Calculated properties

[DFT-r2SCAN] YMgPd₅As₂ [#123]: ⟨q_Bader⟩(Y) = 1.83 e, ⟨q_Bader⟩(Mg) = 1.60 e, ⟨q_Bader⟩(Pd) = -0.53 e, ⟨q_Bader⟩(As) = -0.39 e
[DFT-r2SCAN] Y₂W₄Zn₃C₃ [#15]: ⟨q_Bader⟩(Y) = 1.65 e, ⟨q_Bader⟩(W) = 0.83 e, ⟨q_Bader⟩(Zn) = -0.51 e, ⟨q_Bader⟩(C) = -1.70 e
[DFT-r2SCAN] B2 OsSi: ⟨q_Bader⟩(Os) = -1.08 e, ⟨q_Bader⟩(Si) = 1.08 e
[DFT-r2SCAN] Cd₃BeS₄ [#121]: ⟨q_Bader⟩(Cd) = 0.93 e, ⟨q_Bader⟩(Be) = 1.68 e, ⟨q_Bader⟩(S) = -1.12 e
[DFT-r2SCAN] Ba₂Rh₃AgSn₄ [#115]: ⟨q_Bader⟩(Ba) = 1.27 e, ⟨q_Bader⟩(Rh) = -0.93 e, ⟨q_Bader⟩(Ag) = -0.42 e, ⟨q_Bader⟩(Sn) = 0.17 e
[r2SCAN+rVV10] C₂₀H₂₆CuN₄O₈ [#2]: ⟨q_Bader⟩(N) = -1.02 e, ⟨q_Bader⟩(H) = 0.15 e, ⟨q_Bader⟩(Cu) = 1.14 e, ⟨q_Bader⟩(C) = 0.39 e, ⟨q_Bader⟩(O) = -1.12 e
[r2SCAN+rVV10] Cs2KSb2Cl9 [P-3m1]: ⟨q_Bader⟩(Cs) = 0.88 e, ⟨q_Bader⟩(K) = 0.92 e, ⟨q_Bader⟩(Sb) = 1.67 e, ⟨q_Bader⟩(Cl) = -0.67 e
[DFT-r2SCAN] K₃Sb₇O₉S₃ [#173]: ⟨q_Bader⟩(K) = 0.86 e, ⟨q_Bader⟩(Sb) = 1.75 e, ⟨q_Bader⟩(O) = -1.30 e, ⟨q_Bader⟩(S) = -1.04 e
[DFT-r2SCAN] Cs2CaZn3F12 [R-3m]: ⟨q_Bader⟩(Cs) = 0.95 e, ⟨q_Bader⟩(Ca) = 1.69 e, ⟨q_Bader⟩(Zn) = 1.69 e, ⟨q_Bader⟩(F) = -0.72 e
[r2SCAN+U] CeInSn₂Br₈ [#10]: ⟨q_Bader⟩(Ce) = 1.99 e, ⟨q_Bader⟩(In) = 0.76 e, ⟨q_Bader⟩(Sn) = 1.23 e, ⟨q_Bader⟩(Br) = -0.65 e
[DFT-r2SCAN] Pd₂Ge [#62]: ⟨q_Bader⟩(Pd) = -0.22 e, ⟨q_Bader⟩(Ge) = 0.45 e
[r2SCAN+rVV10] La₃NSe₃ [#12]: ⟨q_Bader⟩(La) = 1.86 e, ⟨q_Bader⟩(N) = -1.69 e, ⟨q_Bader⟩(Se) = -1.30 e
[r2SCAN+rVV10] AlPTe₄ [#112]: ⟨q_Bader⟩(Al) = 2.00 e, ⟨q_Bader⟩(P) = -0.28 e, ⟨q_Bader⟩(Te) = -0.43 e
[DFT-r2SCAN] BaSr₂Zn₂ [#12]: ⟨q_Bader⟩(Ba) = 0.93 e, ⟨q_Bader⟩(Sr) = 0.72 e, ⟨q_Bader⟩(Zn) = -1.18 e
[DFT-r2SCAN] Sc6Pd5Bi [Immm]: ⟨q_Bader⟩(Sc) = 1.57 e, ⟨q_Bader⟩(Pd) = -1.63 e, ⟨q_Bader⟩(Bi) = -1.28 e
[DFT-r2SCAN] Cu₂ZnSiSe₃S [#8]: ⟨q_Bader⟩(Cu) = 0.45 e, ⟨q_Bader⟩(Zn) = 0.87 e, ⟨q_Bader⟩(Si) = 2.22 e, ⟨q_Bader⟩(Se) = -0.95 e, ⟨q_Bader⟩(S) = -1.14 e
[DFT-r2SCAN] Ba2Ag3Ga5 [P-4m2]: ⟨q_Bader⟩(Ba) = 1.26 e, ⟨q_Bader⟩(Ag) = -0.43 e, ⟨q_Bader⟩(Ga) = -0.25 e
[DFT-r2SCAN] IrCdTlH₆ [#149]: ⟨q_Bader⟩(Ir) = 0.12 e, ⟨q_Bader⟩(Cd) = 0.88 e, ⟨q_Bader⟩(Tl) = 0.68 e, ⟨q_Bader⟩(H) = -0.28 e
[r2SCAN+rVV10] RbTlGeS₃ [#12]: ⟨q_Bader⟩(Rb) = 0.84 e, ⟨q_Bader⟩(Tl) = 0.61 e, ⟨q_Bader⟩(Ge) = 1.40 e, ⟨q_Bader⟩(S) = -0.95 e
[DFT-r2SCAN] Ce₂Np₂N₇ [#227]: ⟨q_Bader⟩(Ce) = 2.14 e, ⟨q_Bader⟩(Np) = 2.42 e, ⟨q_Bader⟩(N) = -1.30 e
[DFT-r2SCAN] Mg₃AgAu [#12]: ⟨q_Bader⟩(Mg) = 1.45 e, ⟨q_Bader⟩(Ag) = -1.83 e, ⟨q_Bader⟩(Au) = -2.53 e
[DFT-r2SCAN] LiZnP [F-43m]: ⟨q_Bader⟩(Li) = 0.87 e, ⟨q_Bader⟩(Zn) = 0.57 e, ⟨q_Bader⟩(P) = -1.43 e
[r2SCAN+rVV10] Sr₆Au₂NS [#14]: ⟨q_Bader⟩(Sr) = 1.29 e, ⟨q_Bader⟩(Au) = -2.06 e, ⟨q_Bader⟩(N) = -2.05 e, ⟨q_Bader⟩(S) = -1.60 e
[r2SCAN+rVV10] Ba₂AuAs₃ [#69]: ⟨q_Bader⟩(Ba) = 1.34 e, ⟨q_Bader⟩(Au) = -0.68 e, ⟨q_Bader⟩(As) = -0.67 e